{"compound": "Ca2B5C7", "space_group": "Pmm2", "method": "r2SCAN", "density [g/cm³]": 2.23, "energy above competing phases [meV/atom]": 89, "cohesive energy [eV/atom]": 6.57, "states at Fermi level [per eV per atom]": 0.24}